Simulation summary

Q: What does DFT-PBE give for InGaAlAs3 in P3m1?
A: The lowest optical phonon at the zone centre (negative if imaginary) is 45.08 cm⁻¹.

Task: estimate the revPBE result for InAlSb2 in P3m1.
Answer: lowest optical phonon at the zone centre (negative if imaginary) 41.10 cm⁻¹

Task: estimate the PBEsol+D3(BJ) result for trigonal Te (+2% equibiaxial strain in (0001)).
Answer: lowest optical phonon at the zone centre (negative if imaginary) 75.43 cm⁻¹

Task: estimate the PET-OMat-S (machine-learned potential) result for beta-Sn3N4 in P6_3/m.
Answer: lowest optical phonon at the zone centre (negative if imaginary) -148.7 cm⁻¹

Q: What does DFT-PBE give for PbSiC2 in P-4m2?
A: The lowest optical phonon at the zone centre (negative if imaginary) is 186.9 cm⁻¹.

Task: estimate the PET-OMat-S (machine-learned potential) result for Nb4CrC2N3 in P-6m2.
Answer: lowest optical phonon at the zone centre (negative if imaginary) 111.9 cm⁻¹

Task: estimate the PET-MAD-S 1.6 (machine-learned potential) result for InAlPAs in P3m1.
Answer: lowest optical phonon at the zone centre (negative if imaginary) 64.56 cm⁻¹

Task: estimate the rev-vdW-DF2 result for WO3 in Pm-3m (-1% uniaxial strain along [001]).
Answer: lowest optical phonon at the zone centre (negative if imaginary) -277.2 cm⁻¹